[DFT (r2SCAN)] CuLiPb(112̄0) surface (P6₃/mmc), 4.7-Å-thick slab (remark: doubtful: it includes the strain energy of another functional's geometry): surface energy σ = 0.70 J m-2
[DFT (PBE)] Al₂As₂GaN(100) surface (Imm2), 7.6-Å-thick slab: surface energy σ = 0.55 J m-2